DFT results

formula, system, method, remark, thermodynamic threshold energy at 0 K [eV]
gas-phase dissociative electron attachment e⁻ + Ga(MeCp)Me → GaMe + MeCp⁻, -, B2GP-PLYP-D3(BJ)//ωB97X-D3(BJ), not checked against measurements, -0.38
the gas-phase ion-pair formation e⁻ + TaCl4(NMe2) → TaCl4⁺ + NMe2⁻ + e⁻, -, ωB97M-V//ωB97X-D3(BJ), not checked against measurements, 9.93
gas-phase dissociative ionization e⁻ + SiMe2(NEt2) → SiMe(NEt2)⁺ + CH3 + 2 e⁻, -, CCSD(T)//ωB97X-D3(BJ), not checked against measurements, 9.45
the gas-phase dissociative electron attachment e⁻ + As2H4 → AsH2AsH + H⁻, parent molecule: diarsane, PBE0-D3(BJ)//ωB97X-D3(BJ), not checked against measurements, 2.37
the gas-phase ion-pair formation e⁻ + BCl(OtBu) → BCl⁻ + OtBu⁺ (rearranged) + e⁻, -, PBE0-D3(BJ)//ωB97X-D3(BJ), not checked against measurements, 10.18
"e + InH(OH) → H + In(OH)+ + 2e (dissociative ionization, gas phase)", -, PBE0-D3(BJ)//ωB97X-D3(BJ), not checked against measurements, 9.85
gas-phase ion-pair formation e⁻ + As(OMe) → As⁻ + OCH3⁺ (rearranged) + e⁻, -, CCSD(T)//ωB97X-D3(BJ), not checked against measurements, 9.08
"dissociative attachment (e + BrF → Br + F⁻, gas phase)", -, ωB97M-V//ωB97X-D3(BJ), not checked against measurements, -0.85
gas-phase ion-pair formation e⁻ + MoCp2F2 → MoCpF2⁺ + Cp⁻ + e⁻, -, r2SCAN-D4//ωB97X-D3(BJ), not checked against measurements; a ground state's spin is unsure, 7.69
reaction In(PH3)(g) + e⁻ → In⁻(g) + PH3(g), -, B2GP-PLYP-D3(BJ)//ωB97X-D3(BJ), not checked against measurements; an atom's spin-orbit lowering may be too small, -0.09
gas-phase ion-pair formation e⁻ + SnMeCl → SnCl⁺ + CH3⁻ + e⁻, -, ωB97M-V//ωB97X-D3(BJ), not checked against measurements, 9.48
gas-phase dissociative ionization e⁻ + ZnMe2(thf) → ZnMe2⁺ + THF + 2 e⁻, thf: tetrahydrofuran, ωB97M-V//ωB97X-D3(BJ), not checked against measurements, 9.32
gas-phase ion-pair formation e⁻ + Hmmp → CH3OCH2C(CH3)2⁺ + OH⁻ + e⁻, parent molecule: 1-methoxy-2-methyl-2-propanol, B2GP-PLYP-D3(BJ)//ωB97X-D3(BJ), not checked against measurements, 8.92
gas-phase electron-impact dissociative ionization YCl2(NCO) + e⁻ → NCO⁺ + YCl2 + 2e⁻, -, ωB97M-V//ωB97X-D3(BJ), not checked against measurements, 17.00
gas-phase ion-pair formation e⁻ + WF5(SMe) → WF4(SMe)⁺ + F⁻ + e⁻, -, B2GP-PLYP-D3(BJ)//ωB97X-D3(BJ), not checked against measurements, 9.19
OH⁻ + ReO fragmentation channel in DEA to gaseous ReO(OH), -, ωB97M-V//ωB97X-D3(BJ), not checked against measurements; a ground state's spin is unsure; lacks the spin-orbit correction, 3.35
dissociative electron capture by gaseous GeCl4 to give GeCl3⁻ and atomic chlorine, -, r2SCAN-D4//ωB97X-D3(BJ), not checked against measurements, -0.03
gas-phase dissociative electron attachment e⁻ + GeMe3(OH) → GeMe3 + OH⁻, -, B2GP-PLYP-D3(BJ)//ωB97X-D3(BJ), not checked against measurements, 2.83
electron-attachment-induced CO loss from gas-phase W(CO)4(PF3) giving W(CO)3(PF3)⁻, -, PBE0-D3(BJ)//ωB97X-D3(BJ), not checked against measurements, -0.10
dissociative electron capture by gaseous LaFCl2 to give LaFCl⁻ and atomic chlorine, -, B2GP-PLYP-D3(BJ)//ωB97X-D3(BJ), not checked against measurements, 4.16
process GeFI(g) + e⁻ → GeI(g) + F⁺(g) + 2e⁻, -, ωB97M-V//ωB97X-D3(BJ), not checked against measurements, 22.70
gas-phase electron-impact dissociative ionization TaCl(OH) + e⁻ → OH⁺ + TaCl + 2e⁻, -, ωB97M-V//ωB97X-D3(BJ), "not checked against measurements; includes a large, rough spin-orbit shift; a ground state's spin is unsure", 18.39
the gas-phase dissociative electron attachment e⁻ + BMe2(OCH2CF3) → BMe2 + OCH2CF3⁻, -, ωB97M-V//ωB97X-D3(BJ), not checked against measurements, 3.49
process TiH2Cl(g) + e⁻ → TiH2(g) + Cl⁺(g) + 2e⁻, -, ωB97M-V//ωB97X-D3(BJ), not checked against measurements, 17.64